First-principles data

compound	space group	case	theory	remark	result
ThCr2Si2-type NdCo2P2	-	(101) surface, t_film = 7.1 Å	DFT-PBEsol	-	mean density of states in a window of roughly ±0.2 eV centred on E_F 1.364 states/eV per atom; spin polarisation of the electronic states near the Fermi level 64.60 %; maximum spin magnetic moment on a single atom 3.234 μB
TiPdNiAu	-	(100)-oriented film, film thickness ~8 Å	DFT-r2SCAN	doubtful: the cells may be in different spin or electronic states, so their differences needn't come from the stated change	mean density of states in a window of roughly ±0.2 eV centred on E_F 0.868 states/eV per atom
SrY4Rh5	P4/mmm, no. 123	(110) surface, t_film = 9.6 Å	DFT-PBEsol	doubtful	mean density of states in a window of roughly ±0.2 eV centred on E_F 0.650 states/eV per atom
YZrZn2	Fm-3m, no. 225	(110) surface, t_film = 4.8 Å	DFT-r2SCAN	doubtful: the average over energy may be far from the value at the Fermi level itself, and can even change the other way	mean density of states in a window of roughly ±0.2 eV centred on E_F 1.089 states/eV per atom
InAlBSb3	Imm2, no. 44	(010) surface, t_film = 6.2 Å	v2-sregTM	-	mean density of states in a window of roughly ±0.2 eV centred on E_F 0.205 states/eV per atom
Mn3Pt	Pm-3m	(111) surface, 6.2 Å film	mBEEF	-	mean density of states in a window of roughly ±0.2 eV centred on E_F 1.122 states/eV per atom; spin polarisation of the electronic states near the Fermi level -29.70 %; maximum spin magnetic moment on a single atom 3.652 μB
LaRhPdSi2	I-4m2, no. 119	(100) surface, t_film = 8.3 Å	DFT-r2SCAN	-	mean density of states in a window of roughly ±0.2 eV centred on E_F 0.464 states/eV per atom
Y3Ir	Pnma, no. 62	(100) surface, t_film = 7.2 Å	r2SCAN+SOC	-	mean density of states in a window of roughly ±0.2 eV centred on E_F 1.239 states/eV per atom
ZrNbGa	I4/mmm, no. 139	-	DFT-HSE06	-	mean density of states in a window of roughly ±0.2 eV centred on E_F 0.695 states/eV per atom
La2RuCo3	P63/mmc, no. 194	(10-10) surface, t_film = 4.4 Å	DFT-r2SCAN	-	mean density of states in a window of roughly ±0.2 eV centred on E_F 0.820 states/eV per atom; spin polarisation of the electronic states near the Fermi level -11.88 %; maximum spin magnetic moment on a single atom 1.954 μB
LuPb2	I4/mmm, no. 139	(101) surface, t_film = 10.9 Å	DFT-PBEsol	doubtful	mean density of states in a window of roughly ±0.2 eV centred on E_F 0.833 states/eV per atom
BaCa2Au2	Cmc21, no. 36	-	r2SCAN+SOC	doubtful	mean density of states in a window of roughly ±0.2 eV centred on E_F 0.651 states/eV per atom
NbWMo2C2	P21	(001) surface, 12.1 Å film	DFT-PBEsol	-	mean density of states in a window of roughly ±0.2 eV centred on E_F 0.668 states/eV per atom
Ru2ZnO6	P42/mnm, no. 136	(001) surface, t_film = 9.1 Å	DFT-PBEsol	-	mean density of states in a window of roughly ±0.2 eV centred on E_F 0.650 states/eV per atom
CaYIr2Ga	Imm2	(100) surface, 10.1 Å film	DFT-HSE06	-	mean density of states in a window of roughly ±0.2 eV centred on E_F 0.358 states/eV per atom
Zr6ZnSb2	P-62m, no. 189	-	BEEF-vdW	-	mean density of states in a window of roughly ±0.2 eV centred on E_F 0.644 states/eV per atom
HfIr5Al4	P4/mmm, no. 123	(110) surface, t_film = 4.2 Å	DFT-HSE06	-	mean density of states in a window of roughly ±0.2 eV centred on E_F 0.437 states/eV per atom
V3W6Cr2	C2/m, no. 12	(110) surface, t_film = 12.7 Å	DFT-PBEsol	-	mean density of states in a window of roughly ±0.2 eV centred on E_F 0.686 states/eV per atom
Ta4VMo	-	(110)-oriented film, film thickness ~9 Å	DFT-PBEsol	-	mean density of states in a window of roughly ±0.2 eV centred on E_F 1.064 states/eV per atom
LaPtGa3	I4mm	(100) surface, 10.8 Å film	BEEF-vdW	-	mean density of states in a window of roughly ±0.2 eV centred on E_F 0.606 states/eV per atom
BaInGe	P3m1, no. 156	(11-20) surface, t_film = 11.4 Å	DFT-r2SCAN	-	mean density of states in a window of roughly ±0.2 eV centred on E_F 0.456 states/eV per atom
half-Heusler YbPtSb	-	(110) surface, t_film = 4.6 Å	SOGGA	-	mean density of states in a window of roughly ±0.2 eV centred on E_F 0.709 states/eV per atom
Sc4GaC2Bi	P-6m2	(11-20) surface, 5.0 Å film	DFT (LDA)	-	mean density of states in a window of roughly ±0.2 eV centred on E_F 0.409 states/eV per atom
LaCuAuGe2	I-4m2, no. 119	(100) surface, t_film = 4.3 Å	DFT-PBEsol	-	mean density of states in a window of roughly ±0.2 eV centred on E_F 0.376 states/eV per atom